crystal & system & functional & effective coordination number of lanthanum & mean bond length around La [Å] & effective coordination number of hafnium & mean bond length around Hf [Å] & effective coordination number of zirconium & mean bond length around Zr [Å] \\
\hline
La,Ta-codoped polar orthorhombic Hf$_{0.5}$Zr$_{0.5}$O$_2$ (Pca2₁) with 6.25% La and 6.25% Ta on the cation sites & (001) film at +2% biaxial strain, one quasi-random Hf14Zr14La2Ta2O64 cell & r2SCAN+rVV10 & 6.8 & 2.394 & 6.4 & 2.137 & 6.6 & 2.158 \\